quartz (SiO2) (P3_221), defect pair of a carbon dopant on a silicon site and a fluorine dopant on an oxygen site, charge +1, C1 symmetry, local vibrational mode: the 3rd highest of 4, mostly of atoms other than the defect's C and F by RPBE at r2SCAN's lattice (remark: its lab check passed, but had no case like this; may lie within the host's longitudinal optical band) => harm. freq. 1191 cm⁻¹
diamond cubic Si (Fd-3m), Al on Si's site next to interstitial F, charge 0, C1 symmetry, local vibrational mode: the only one, an asymmetric Si-F-Al stretch by PBEsol at r2SCAN's lattice => ω_harm (64-site cell, 1 k-point) 650 cm⁻¹